Computed values

With r2SCAN, we obtain for an O atom (bonded to 3 Ga at 1.85 to 2.02 Å) in low-density amorphous InGaZnO4 (5.53 g/cm³) (pristine structure from quench run 8) (remark: such values missed their lab check; a learned potential made the glass) a quadrupole coupling C_Q of ¹⁷O of 5.41 MHz and a field-gradient asymmetry η of 0.43.